ZnO2H2 (P2_1, No. 4) by r2SCAN+rVV10 -> largest longitudinal piezoelectric stress coefficient 0.48 C/m², largest longitudinal piezoelectric strain coefficient 8.4 pC/N, largest longitudinal piezoelectric voltage coefficient 129.9 mV m/N, largest piezoelectric shear coefficient 21.0 pC/N, hydrostatic piezoelectric coefficient 3.0 pC/N, largest coupling of a longitudinal thickness vibration 2.9 %
NaHF5B (Cc, No. 9) by DFT (r2SCAN) -> largest longitudinal piezoelectric stress coefficient 0.29 C/m², largest transverse coefficient e31,f of a clamped film 0.31 C/m²